Within transition-state theory on ωB97M-V//PBE0-D3(BJ), the gas-phase reaction SiH(NMe2)3 → Si(NMe2)2 + HNMe2 (remark: not checked against measurements) is found to have a log10(k∞/s⁻¹) at 200 °C of -19.7, a log10(k∞/s⁻¹) at 300 °C of -13.8 and a log10(k∞/s⁻¹) at 400 °C of -9.7.

The reaction O-H* + Hf(NMe2)4 → O-Hf(NMe2)3* + HNMe2 (Hf(NMe2)4 = tetrakis(dimethylamido)hafnium) at a full inhibitor layer of butylphosphonic acid (bound by BuPO3H2 + OH* → PC4H10O3* + H2O; 3.4 per nm²) on amorphous SiO2 with 4.1 OH per nm² (1.45 nm² cell) was studied in HSE06-D3(BJ)//r2SCAN+rVV10 (remark: not checked against measurements; from a constrained structure, not a true saddle; one patch of a glass that a learned potential made; the slab has a lower form), where its ETS relative to the separated reactants equals 4.17 eV and its activation barrier from the adsorbed state equals 4.99 eV.

Within r2SCAN+rVV10, the reaction PH3(g) → PH2* + H* (dissociative adsorption) at the two atoms of the upper terrace's last dimer (bare Si and bare Si) on bare Si(001)-(2×1) surface with rebonded SB steps (cell cross-section 4.73 nm² parallel to the surface) (remark: not checked against measurements; a bare dimer is flat rather than buckled in some state; the steps were kept buckled, though a level form with spins is lower in some methods) is found to have an energy of adsorption before reaction, with negative values for bound states of -1.28 eV.

the reaction CNH* → CN* + H* on Si-terminated IrSi(011) (axes b < a < c) was studied in harmonic transition-state theory on RPBE//rev-vdW-DF2, where its log10 k_fwd (s⁻¹) at 200 °C equals 0.9, its log10 k_fwd (s⁻¹) at 300 °C equals 3.0, its log10 k_fwd (s⁻¹) at 400 °C equals 4.6 and its log10 of the reverse rate coefficient in s⁻¹ per surface site at 300 °C, for unit coverages of the reacting species equals 4.5.

Within r²SCAN, the asymmetric 22.6° grain boundary (13 -11 3)/(7 13 -9) (Σ13) in CsCl-type NiAl (remark: not checked against measurements) is found to have a specific grain boundary energy of 1.31 J/m2.

Within r2SCAN+rVV10, SrTiO₃ (perovskite, 8 f.u. cell, 4 Zr in place of Ti) (unstressed Cc phase, one quasi-random configuration, a ≤ b ≤ c in the pseudocubic frame) (remark: this method missed its lab check; the cell is polar, so this may be a frozen ferroelectric's response; omits the quantum motion that keeps real SrTiO3 non-polar) is found to have a soft-mode wavenumber along a of 82 1/cm, a soft-mode frequency ωs in the b direction of 72 1/cm, a soft-mode frequency (E ∥ c) of 72 1/cm, a proportion of the ionic dielectric response along a arising from the soft phonon of 0.12, a proportion of the ionic dielectric response along b arising from the soft phonon of 0.22 and a proportion of the ionic dielectric response along c arising from the soft phonon of 0.22.

One impact of a neutral 25 eV Ar atom on fluorinated monoclinic HfO₂(1̄11) surface with 18.3 F atoms per nm² (incident along the normal, aimed at a point 0.1 Å from the highest Hf atom, on a line that passes 0.54 Å from F 1.8 Å above the top and 0.10 Å from Hf at the top, slab at 0 K, at the moment of the greatest force on the projectile) was studied in PBEsol on r2SCAN geometries (remark: not checked against measurements; one trajectory, not a mean), where its P.E. w.r.t. the resting slab and a non-interacting projectile equals 8.63 eV.

Within r2SCAN+rVV10, AlMe2Cl adsorbed on InP(100)-(2×2), ending in P dimers with one H each (coverage 0.72 per nm², intact) (remark: not checked against measurements; counts from the monomer, though the vapour can be largely dimers; at best metastable, as a reacted form is lower in r2SCAN+rVV10) is found to have a binding energy to the surface (negative if bound) of -1.41 eV.